First-principles data

- Pm-3m Sc3InN(110) on I-42d CuGaSe2(110): r2SCAN+rVV10 with HSE06 band edges (remark: this method failed a lab check: a barrier's change between two metals on one substrate) electron barrier 0.57 eV, hole barrier 0.80 eV